Simulation summary

According to LDA, a sheet of beta-InSe (P63/mmc) (2 layers) has an energy of cleavage of 0.16 J/m2.
At the HISS level, a (11-20)-oriented surface of CuSiAsS (R3m) (film thickness 3.8 Å) shows a calculated bandgap of 2.28 eV.
At the r2SCAN+rVV10 level, B_C (next to 6 Hf) in Hf2Ta4C5 (C2/m) (1 of 15 replaced) shows a mean density of states in a window of roughly ±0.4 eV centred on E_F of 0.324 states/eV per atom.
At the r2SCAN level, a (100)-oriented surface of Cd2SSe (Pmmn) (film thickness 3.9 Å) shows a surface energy σ of 0.47 J/m2.